With PET-OMAD-S (machine-learned potential), we obtain for Hf4SiP [P4/mcc] a stiffness matrix element C44 of 90.68 GPa, a Poisson's ratio (Hill) of 0.246, a vL (polycrystal) of 4.430 km/s, a transverse sound velocity vt of the polycrystalline aggregate of 2.571 km/s and a θD^el of 325.4 K.
With DFT (PBEsol), we obtain for Ba3As2Bi [P-62m] a stiffness matrix element C44 of 17.25 GPa, a Poisson's ratio (Hill) of 0.310, a vL (polycrystal) of 3.073 km/s, a transverse sound velocity vt of the polycrystalline aggregate of 1.613 km/s and a θD^el of 159.5 K.